crystal & symmetry & theory & result \\
\hline
Mg$_{4}$Rh$_{2}$AgAu & R-3m, no. 166 & r²SCAN & worst-axis ρ$_{0λ}$ 11.3 ×10⁻¹⁶ Ω m² \\
Sc$_{6}$AgIn$_{5}$ & Cmmm, no. 65 & r²SCAN & worst-axis ρ$_{0λ}$ 25.4 ×10⁻¹⁶ Ω m² \\
CoNi$_{2}$Pt$_{8}$ & C2/m, no. 12 & r²SCAN & worst-axis ρ$_{0λ}$ 15.3 ×10⁻¹⁶ Ω m²; spin polarization P of the electric current -3 % \\
La$_{3}$Mg$_{4}$Al$_{2}$ & C2/m, no. 12 & r²SCAN & worst-axis ρ$_{0λ}$ 33.3 ×10⁻¹⁶ Ω m² \\
HfNiCuAl & P-6m2, no. 187 & r²SCAN & worst-axis ρ$_{0λ}$ 29.9 ×10⁻¹⁶ Ω m² \\
Ca2AuSi3 & Fmmm & r²SCAN & worst-axis ρ$_{0λ}$ 106 ×10⁻¹⁶ Ω m² \\
La2Pd4GeSb3 & P-4m2 & r²SCAN & worst-axis ρ$_{0λ}$ 39.7 ×10⁻¹⁶ Ω m² \\
Sc$_{3}$Ag$_{8}$ & C2/m, no. 12 & r²SCAN & worst-axis ρ$_{0λ}$ 37.0 ×10⁻¹⁶ Ω m² \\